| formula | case | theory | remark | result |
|---|---|---|---|---|
| F-decorated O vacancy near the interface of amorphous SiO$_{2}$ on amorphous InGaZnO$_{4}$ (interface model 2) | in the amorphous SiO$_{2}$, 1.8 Å away from interface 2 | HSE06 | one site in one model | total spin moment in charge state +1 0.00 μ_B; shortest bond distance from the F atom, to a neighbouring Si, charge state +1 1.607 Å; IAO charge of the F atom, charge state +1 -0.53 e |
| oxygen vacancy after addition of 2 H in the near-interface region of Al$_{2}$O$_{3}$ (amorphous) on In$_{2}$O$_{3}$(001) (bixbyite) | 4.7 Å inside the bixbyite In$_{2}$O$_{3}$ layer, measured from interface 1 | HSE06 | one site in one model | total spin moment in charge state +2 0.00 μ_B |
| 2H-WSe$_{2}$ (monolayer, free-standing), defect: CN_Se | - | HSE06 | such sites, shapes and spins missed their lab check | overall spin moment when the charge is +1 0.0 μ_B; overall spin moment when the charge is 0 1 μ_B; overall spin moment when the charge is -1 2 μ_B |
| Si(001) surface covered with Si$_{4}$O$_{5}$N$_{2}$ | Si dangling bond (backed by three Si, a centre of the Pb family) with added F near the interface, 0.9 Å on the silicon side of interface no. 1 | HSE06 | one site in one model | total spin moment in charge state 0 0.00 μ_B; shortest bond distance from the F atom, to a neighbouring Si, charge state 0 1.641 Å; IAO charge of the F atom, charge state 0 -0.56 e |
| Mo substituting for Pt in free-standing monolayer 1T-PtSe$_{2}$ | - | HSE06 | such sites, shapes and spins missed their lab check | overall spin moment when the charge is +1 1 μ_B; separation between the Mo atom and its closest neighbour, Se, for q = +1 2.40 Å; Bader charge of the Mo atom in charge state +1 1.31 e; overall spin moment when the charge is 0 2 μ_B; separation between the Mo atom and its closest neighbour, Se, for q = 0 2.49 Å; Bader charge of the Mo atom in charge state 0 1.32 e |
| an O vacancy near the interface of monoclinic ZrO2(001) on amorphous SiO2 | 1.5 Å into the monoclinic ZrO2 from interface 1, at a site bonded to 3 Zr | HSE06 | one site in one model | total spin moment in charge state +2 0.00 μ_B; smallest Zr-Zr interatomic distance across the vacant site (charge state +2) 3.72 Å |
| undercoordinated Si atom with a dangling bond and bonds to one O and two Si near the dielectric-semiconductor interface in model 2 of the HfO$_{2}$/SiO$_{2}$/Si(001) stack | 0.6 Å from the bottom SiO$_{2}$/Si(001) interface (interface 4), on the Si side | HSE06 | one site in one model | total spin moment in charge state 0 1 μ_B; shortest bond distance from the Si atom, to a neighbouring O, charge state 0 1.645 Å; IAO charge of the Si atom, charge state 0 0.54 e; peak single-atom spin from Hirshfeld population analysis, on Si, in the 0 charge state 0.59 μ_B |
| substitutional rhenium on the molybdenum sublattice of an unsupported 2H-MoS$_{2}$ monolayer at 2% tensile biaxial strain | - | HSE06 | such sites, shapes and spins missed their lab check | overall spin moment when the charge is +1 0.0 μ_B; separation between the Re atom and its closest neighbour, S, for q = +1 2.38 Å; Bader charge of the Re atom in charge state +1 1.06 e; overall spin moment when the charge is 0 1 μ_B; separation between the Re atom and its closest neighbour, S, for q = 0 2.38 Å; Bader charge of the Re atom in charge state 0 1.08 e |
| Re on Hf's site beside a vacancy of S in free-standing monolayer 1T-HfS2 | - | HSE06 | such sites, shapes and spins missed their lab check | overall spin moment when the charge is +2 3 μ_B; separation between the Re atom and its closest neighbour, S, for q = +2 2.27 Å; Bader charge of the Re atom in charge state +2 1.30 e; overall spin moment when the charge is +1 2 μ_B; separation between the Re atom and its closest neighbour, S, for q = +1 2.32 Å; Bader charge of the Re atom in charge state +1 1.09 e |
| O vacancy whose neighbors include 2 N in place of 2 O, near the interface of a-Al$_{2}$O$_{3}$ on a-InGaZnO$_{4}$ | in the amorphous InGaZnO$_{4}$, 0.7 Å away from interface 2 | HSE06 | one site in one model; the defect moves or rebonds away from this site | total spin moment in charge state 0 0.00 μ_B |
| interstitial H inside the layer in free-standing monolayer 2H-WS2 | - | HSE06 | the same atoms are lower as another defect; such sites, shapes and spins missed their lab check | overall spin moment when the charge is -1 2 μ_B; separation between the H atom and its closest neighbour, W, for q = -1 1.87 Å; Bader charge of the H atom in charge state -1 -0.23 e |
| O vacancy with added 2 H near the interface of Al2O3 on Si(001) | 0.2 Å into the amorphous Al2O3 from interface 1, the upper (001) face of Si against Al2O3 | HSE06 | one site in one model; the passivant doesn't stay bonded at the defect; its depth differs with its charge | total spin moment in charge state +2 0.00 μ_B |